formula	space group	functional	result
Ca2Pt3Ga4Sn	P-4m2	r2SCAN meta-GGA	(ρλ)_max (worst transport axis) 36.6 ×10⁻¹⁶ Ω m²
La3CoGa10	Pmmm	r2SCAN meta-GGA	(ρλ)_max (worst transport axis) 73.7 ×10⁻¹⁶ Ω m²
Hf4NbRh3	Pmmm	r2SCAN meta-GGA	(ρλ)_max (worst transport axis) 26.1 ×10⁻¹⁶ Ω m²
Rb2K2F5	Cmce	r2SCAN meta-GGA	(ρλ)_max (worst transport axis) 189 ×10⁻¹⁶ Ω m²; spin polarization of the current -100 %